Calculated properties

H interstitial near the interfaces of ZrO2 on SiO2 on Si(001) (0.7 Å into the amorphous SiO2 from interface 1, the upper (001) face of Si against SiO2, bonded to 2 Si at charge +1, bonded to 1 Zr at charge -1) was studied in HSE06 (remark: one site in one model; its rebonding leaves an atom further out short of a bond; its depth differs with its charge; this method missed its lab check), where its effective correlation energy U for defect charge q = 0 equals -1.30 eV.

Within r2SCAN+rVV10, the reaction O-VO(OiPr)2* + H2O → O-V(OH)2(OiPr)2* (addition across a double bond; following O-H* + VO(OiPr)3 → O-VO(OiPr)2* + iPrOH; the grafted V is bonded to one O of the surface) on α-cristobalite SiO2(101) with 4.9 single silanols per nm² (1.63 nm² cell) (remark: not checked against measurements; a higher saddle may lie on the way) is found to have an activation barrier from the adsorbed state of 1.01 eV, an energy of the transition state above the separated reactants of 0.28 eV and a reverse activation barrier Ea(rev) of 0.15 eV.

Within RPBE//r2SCAN+rVV10, diamond(111), with one H on each top C atom, after adsorbing 2.3 H per nm² (0.88 nm² supercell) (remark: a rebuilt layer, which a real surface needn't reach; r2SCAN+rVV10 missed its lab check on level shifts) is found to have a change in vacuum level on surface modification, aligned to the potential in the slab interior of -0.09 eV.

Within HSE06 (partly with r2SCAN force constants) + T-matrix, a substitutional In impurity at the Al site in α-Al2O3 (R-3c, rhombohedral) (relaxed off-site In configuration, -2 charge state) (remark: not checked against measurements; the defect's scattering is probably a little low; a charged defect's resonance can depend on the cell's size) is found to have a lowest resonant phonon-scattering frequency, sharp or broad, from the scattering phase shifts of 3.2 THz.

Within r2SCAN ΔSCF on r2SCAN+rVV10 geometries, an I atom (bonded to Si, and to Al of the surface) of intact adsorbed SiH2I2 on pristine AlN (10-10) facet (coverage = 1.08/nm2) (remark: not checked against measurements; at best metastable, as a reacted form is lower) is found to have an I 3d5/2 BE shift (reference: I attached to Si in SiH2I2 vapor) of -1.74 eV, an initial-state component of the I 3d5/2 binding energy shift with respect to I bound to Si in gaseous SiH2I2 of -0.28 eV and a screening contribution to the I 3d5/2 binding energy shift with respect to I bound to Si in gaseous SiH2I2 of -1.46 eV.

The band of the antisymmetric Ta-Cl stretch of Cl bonded to Mo and Ta (mixed with the symmetric Mo-Cl stretch of Cl bonded to three Mo; one mode per cell) at the reacting site after the step TaCl5 → TaCl4* + Cl* on clean (110) surface of molybdenum (1.1 nm² surface cell) was studied in PBEsol (remark: the product may have lower forms), where its average bond length for the stretching mode equals 2.410 Å.

Within HSE06-D3(BJ)//r2SCAN+rVV10, the ligand transfer F* + Ga(NMe2)3 → NMe2* + GaF(NMe2)2, which hands NMe2 to a top In atom (originally bonded to 3 O and 3 F) on fluorinated bixbyite In2O3(111), with 3.4 F per nm² (1.78 nm² cell) (remark: not checked against measurements; the reagent may bind far more strongly at the surface's O) is found to have a reactant adsorption energy before reaction (negative means binding) of -3.04 eV.

The Si–C complex (Si_Hf–C_O) in monoclinic HfO2 (P21/c, monoclinic) (oxygen site having 4 hafnium neighbours, mean distance 2.20 Å, excess of spin-up over spin-down worth 0 μB at charge +2 and 1 μB at charge +1, charge +2 relaxed to a metastable form) was studied in DD-r2SCAN (remark: it has rearranged away from the named sites; one charge is never the lowest (negative U); such values missed their lab check), where its luminescence band width at 0 K for capture of an electron by the defect with charge +2 equals 0.56 eV.

The vacancy–Zn complex (Va_Ga–Zn_Ga) in zinc-blende AsGa (net magnetization 1 μB (q = -1), 0 μB (q = -2)) was studied in HISS (remark: the same atoms are lower as another defect; the spin is unsure; the pair isn't bound at some charges; such values missed their lab check), where its relaxation energy in charge state -1, from the equilibrium geometry of charge state -2 equals 0.25 eV, its Huang–Rhys factor in charge state -1, starting from the geometry of charge state -2 equals 19, its ħω_eff, charge state q = -1, along the -1/-2 configuration coordinate equals 13 meV, its relaxation energy in charge state -2, from the equilibrium geometry of charge state -1 equals 0.34 eV, its Huang–Rhys factor in charge state -2, starting from the geometry of charge state -1 equals 24 and its ħω_eff, charge state q = -2, along the -1/-2 configuration coordinate equals 14 meV.

a rearranged form of bare monoclinic ZrO2(001), after adsorbing 11.2 HCl per nm² (1.07 nm² cell) was studied in RPBE//r2SCAN+rVV10 (remark: a rebuilt layer, which a real surface needn't reach), where its change in vacuum level on surface modification, aligned to the potential in the slab interior equals 1.23 eV.

Within LC-ωPBE-D3(BJ)/SMD//B3LYP-D4, the aqueous cleavage of the Si-N bond of Si(OH)3-NH2 (a cluster model of silicon nitride) by H3PO4 (no further explicit waters, etchant at 1 mol/L, associative path) (remark: this method missed its lab check; ωB97M-V's Si-N barriers are far below those from measured etch rates) is found to have a Gibbs free energy barrier at 25 °C (largest rise from the reactants or any preceding minimum) of 28.3 kJ/mol and a log10(k_Eyring/s⁻¹) per bond at 25 °C with 1 mol/L etchant of 7.8.

An O atom (bonded to 3 In and 1 Zn; to 2 In and 1 Zn without the defect; 3.04 Å from the defect) at interstitial H (charge -1; as a hydroxyl; nearest metals Ga at 2.3 Å, In at 2.8 Å, In at 2.8 Å, In at 2.9 Å and Ga at 2.9 Å) in amorphous oxide with a metal composition of In:Ga:Zn = 2:3:1 was studied in HSE06 on r2SCAN geometries (remark: such values missed their lab check; a learned potential made the glass; metals trap two of the electrons, and in HSE06 such forms are almost never as stable as charge +1; includes a lasting rearrangement of the glass), where its electric quadrupole coupling constant C_Q of the O-17 nucleus equals 2.20 MHz.

Ru thermal ALD process RuCp2/HCOOH on Ru(10-11) (doses: 10 Pa for 2 s then 100 Pa for 10 s, with 5 s purges) was studied in a mean-field microkinetic model on rev-vdW-DF2 (worse than guessing on published processes) (remark: this model missed its lab check; the model has no sink for the precursor's carbon, so any that stays limits growth; self-limited growth), where its net per-cycle Ru growth at 400 °C equals 1.9 atoms/nm².

Within r2SCAN+rVV10, an O vacancy near the interface of amorphous SiO2 on monolayer MoS2 (5.1 Å into the amorphous SiO2 from interface 1, at a site bonded to 2 Si, Fermi level at the VBM of monolayer MoS2, against O2 molecules) (remark: one site in one model; not converged with the cell's size; not checked against measurements) is found to have a formation energy (q = +2) of 5.40 eV.

a single Zn adatom at a square-microfacet (A-type) step on the Rh(111) surface was studied in PBEsol, where its step-foot site energy referenced to the terrace equals -0.909 eV.

Within RPBE ΔSCF on r2SCAN+rVV10 geometries, a surface Ni atom (bonded to 4 Si, and to 2 C of the adsorbate; 0.1 Å above the adsorbate-free surface's top heavy atom) beside intact adsorbed CoCp2 on clean NiSi(010) (Pnma setting, b the shortest axis) (coverage = 0.89/nm2) (remark: its lab check passed, but had no case like this; the thin slab distorts; the surface is metastable, as it has a lower form; partly dissociated, with a bond stretched by over 18%; a bond of the surface opens) is found to have a Ni 2p3/2 binding energy shift relative to the substrate peak of -0.74 eV.